Computed values

Crystal, Space group, Functional, Remark, Mixing energy relative to Al₃BNP₃ and Al₃BNAs₃ in the Cm structure [meV/atom]
Al₆B₂N₂AsP₅, P1, DFT (PBEsol), doubtful: it relaxed to a cell whose proportions differ from the given one's by over 8%, -19.48